Calculated properties

With DFT (r2SCAN), we obtain for the (101) surface plane of BeIr4Fe2Mg (space group #141) a work function of 4.37 eV.
With DFT (r2SCAN), we obtain for the (10-11) surface plane of Hf7Sc6SrN14 (space group #148) a work function of 2.43 eV.
Calculations on the (311) surface plane of Ir5MnY2B2 (space group #127) with DFT (r2SCAN) yield a work function of 3.93 eV.
With DFT (r2SCAN), we obtain for the (111) surface plane of Ga3Zr (space group #221) a work function of 4.25 eV.